DFT results

Within DD-r2SCANH, rhombohedral MgCdSTe (R3m) (+1% biaxial strain in the (0001) plane) is found to have a calculated direct band gap of 2.118 eV.
tetragonal Co₂ZrGe₂ (I4/mmm) (-1.6% biaxial strain in the (110) plane) was studied in DFT-LDA, where its mean density of states in a window of roughly ±0.2 eV centred on EF equals 0.618 states/eV per atom, its E(ε) − E(0) equals 8.569 meV atom⁻¹ and its mean in-plane stress σ∥ (positive = tensile) equals -6.290 GPa.